an SnS-type monolayer of GeSe, at -4% biaxial strain, in a form with the cell's two metals shifted opposite ways, on the polar form's lattice
functional: r2SCAN
remark: not checked against measurements; the gap closes away from the polar form, so it's sensitive to the k-mesh
total-energy difference E − E(polar): 236.95 meV per 4-atom cell

single-layer SnSe with the SnS-type structure, at +2% strain along the zigzag axis with the other axis held, in a form with no polar shift, on the polar form's lattice
functional: r2SCAN
remark: not checked against measurements
total-energy difference E − E(polar): 159.65 meV per 4-atom cell

single-layer SnS with the SnS structure, in a form with the polar displacement along the diagonal, on its own relaxed lattice
functional: LDA
remark: not checked against measurements
total-energy difference E − E(polar): 0.31 meV per 4-atom cell

an SnS-type monolayer of GeS, at +2% biaxial strain, in a form with the cell's two metals shifted opposite ways, on the polar form's lattice
functional: r2SCAN
remark: not checked against measurements
total-energy difference E − E(polar): 237.53 meV per 4-atom cell